Simulation summary

Crystal  Symmetry  System  Functional  Result
InGaAl2P4  No. 156  +3% biaxial strain in the (0001) plane  WC  calculated band gap 0.7 eV
Al4Te2SeS  No. 6  -  HSE06@PBE  calculated smallest direct gap 1.563 eV